Simulation summary

| Formula | Space group | Case | Method | Remark | Result |
|---|---|---|---|---|---|
| cubic scandia | Ia-3, No. 206 | F(O)–V(O), ground-state configuration in each charge state | DD-r²SCAN | the supercell may bias an open shell's anisotropy; not checked against measurements | lowest (most negative or least positive) strain derivative of the formation energy among defect orientations, (001) biaxial tension, q = 0 -59 meV/%; upper bound over defect orientations of the formation energy change per unit tensile biaxial strain in the (001) plane, defect charge 0 3 meV/%; rate of change of the formation energy with uniaxial-stress tensile strain along [110], q = 0, lowest value over orientations -31 meV/%; rate of change of the formation energy with uniaxial-stress tensile strain along [110], q = 0, highest value over orientations 17 meV/% |
| [CoF2(H2O)4]+ (solvent: water) | - | octahedral structure, 2S + 1 = 1 | B3LYP-D4/C-PCM with 12 explicit outer waters | - | ⟨d(Co–F)⟩ 1.856 Å; mean bond length ⟨Co–O_w⟩ 1.921 Å; H-bond count with outer waters (solute as donor) 7; hydrogen-bond number N_HB (donor: outer waters, acceptor: solute) 3 |
| non-crystalline In–Ga–Zn oxide with [In]:[Ga]:[Zn] = 1:3:2 | - | Ga atom (bonded to 4 O at 1.83 to 1.88 Å) (the lower in coupling of 2 such), melt-quench model no. 1, without defects | r²SCAN with semicore states | such values missed their lab check; a learned potential made the glass | ⁷¹Ga QCC (C_Q) -17.5 MHz |
| OH/H-terminated GaN(10-10) (one OH on each surface Ga, one H on each surface N) | - | band of the bend of NH bonded to three Ga (the lower in wavenumber of 2 such; 2 modes per cell), 1.0 nm² supercell | rev-vdW-DF2 | - | harmonic vibrational frequency (intensity-weighted average) 951 1/cm |
| SrPtSn | Pnma, No. 62 | relaxed using the r2SCAN functional, b the shortest axis and c the longest | r²SCAN + spin-orbit coupling | - | product of bulk resistivity and electron mean free path for current along a, with constant mean free path 33.3 ×10⁻¹⁶ Ω m²; resistivity–mean free path product for transport along b, constant-λ approximation 19.8 ×10⁻¹⁶ Ω m²; product of bulk resistivity and electron mean free path for current along c, with constant mean free path 24.9 ×10⁻¹⁶ Ω m²; ratio λ/⟨σ⟩ of mean free path to direction-averaged conductivity (constant λ) 24.9 ×10⁻¹⁶ Ω m² |
| copper dialuminide | I4/mcm, No. 140 | 0.2 at% Cu above stoichiometry | PBEsol + dilute-defect thermodynamics | the same calculation in r2SCAN missed its lab check on diffusion in compounds | c-axis effective activation energy for diffusion mediated by Al vacancies at 300 °C, E_f + E_m 1.67 eV; c-axis effective activation energy for diffusion mediated by Cu vacancies at 300 °C, E_f + E_m 2.11 eV; apparent c-axis diffusion activation energy at 300 °C, Al antisite–vacancy complex mechanism, formation plus migration 3.49 eV; Q_eff for c-axis diffusion via divacancies at 300 °C, E_f + E_m 2.86 eV; effective activation energy of Al interstitial diffusion along the c axis at 300 °C (formation + migration) 2.85 eV; effective activation energy of Cu interstitial diffusion along the c axis at 300 °C (formation + migration) 1.40 eV |
| gaseous TiCl2(NMe2)⁻ | - | triplet, anion of: dichloro(dimethylamido)titanium | ωB97X-D3(BJ) | - | zero-point energy correction 2.247 eV |
| polar o-ZrO2 with 6.25% of the cations replaced by Y and 1.56% of the O sites left vacant as compensation | - | (001) thin film under 0% epitaxial strain, equal biaxial, one Zr30Y2O63 SQS supercell, single-domain, Cartesian 1 along the longest lattice vector of the polar cell, 3 along +P with fluorite as the zero of polarization | r²SCAN | not checked against measurements | stiffness matrix element C11 337 GPa; stiffness matrix element C22 373 GPa; stiffness matrix element C33 373 GPa; stiffness matrix element C23 125 GPa; stiffness matrix element C13 104 GPa; stiffness matrix element C12 134 GPa |
| zinc-blende GeSi | F-43m, No. 216 | Mn(Si) defect, ordered host lattice, charge-neutral defect with 3 unpaired electron spins, N_defect = 1 x 10^20 cm^-3 | r²SCAN + T-matrix and Boltzmann transport | this method missed its lab check; leaves out scattering by the defect's spin or reorientation; rough, as its electronic state depends on the k-points; the real, disordered material conducts heat much less well; sensitive to a small gap between the defect's levels | κ_L (300 K, defect mass perturbation only) 109 W m-1 K-1; κ_L (300 K, defect IFC perturbation only) 29.3 W m-1 K-1 |
| freestanding (100)-oriented tetragonal Hf0.5Zr0.5O2 (P42/nmc) thin film with a thickness of 8 cation layers | - | indices based on a 3.6 × 3.6 × 5.2 Å unit cell, alternating Hf/Zr layers, 1 substitution(s) of 2 F for one O per 37 Å² on each side | HSE06 on r²SCAN+rVV10 geometries | this method missed its lab check; it may have no barrier to the lower form; only metastable; the k-mesh can miss a band edge | ionisation energy I from bulk E_v (mean of top and bottom faces) 9.12 eV |
| bare (100) face of TiN | - | reaction Ru(PhEt)(Et-chd) → Ru(PhEt)* + Et-chd* (Ru(PhEt)(Et-chd) = (1-ethyl-1,4-cyclohexadiene)(ethylbenzene)ruthenium) at a full inhibitor layer of pyridine (bound by pyridine → C5H4N* + ½ H2; 4.5 per nm²), less one molecule per cell,, 1.78 nm² surface unit cell | rev-vdW-DF2//r²SCAN+rVV10 | not checked against measurements; from a constrained structure, not a true saddle; its electronic state is in doubt | barrier height measured from the adsorbed state 4.66 eV |
| CCHCHCHCC adsorbed on Rh(111) | - | - | RPBE//rev-vdW-DF2 | the same calculation in rev-vdW-DF2 missed its lab check | formation energy (reference species: CH4(g), H2(g)) 8.09 eV |